DFT results

HSE06 on r²SCAN geometries predicts that an H atom (neighbours Zn at 1.69 Å (which has 4 O), In at 1.78 Å (4 O); nearest O at 2.60 and 2.62 Å) at an O vacancy holding one H (charge 0; as H on metal; the missing O was bonded to 2 In, 1 Ga and 1 Zn; nearest metals In at 2.1 Å, Zn at 2.2 Å, In at 2.3 Å, Ga at 3.2 Å and Ga at 3.4 Å) in a-InGaZnO4 obtained at a quenching rate of 270 K ps⁻¹ (remark: a learned potential made the glass; it may ionize in a larger cell; this form is never the stable one in HSE06) has an integrated s spin density within the atom's PAW sphere of 0.011 electrons.